Simulation summary

Q: What does r²SCAN+rVV10 give for the reaction Ru(acac)2(CO)2 → Ru(acac)(CO)2* + acac* (opening one of the surface's Si-Si bonds; Ru(acac)2(CO)2 = bis(acetylacetonato)dicarbonylruthenium) on Si(100)-(2×1) with H-Si-Si-H surface dimers (one H per dimer atom) (supercell area of 2.36 nm²) (remark: other bonds change too)?
A: The product-state length of the newly formed Ru–Si bond is 2.32 angstrom and the product-state length of the newly formed O–Si bond is 1.68 angstrom.